Calculated properties

Task: estimate the DFT (r2SCAN) result for monoclinic Sc6Zn6SnSi2 (C2/m, monoclinic).
Answer: mean bond length at the Sn site for 2-fold coordination 2.712 Å and mean bond length at the Si site for 2-fold coordination 2.630 Å

Q: What does DFT (r2SCAN) give for orthorhombic Sr8Cd2In2Sn3Si (Fmm2, orthorhombic)?
A: The mean bond length at the Sn site for 2-fold coordination is 2.952 Å.

Q: What does DFT (r2SCAN) give for triclinic Ge2SnSi3C6 (P1, triclinic)?
A: The mean bond length at the Sn site for 2-fold coordination is 2.166 Å.